DFT results

According to PET-OMAD-S (machine-learned potential), rubidium silver bismuth chloride (Rb2AgBiCl6) [Fm-3m, No. 225] has an atomic volume of 30.0 Å³/atom.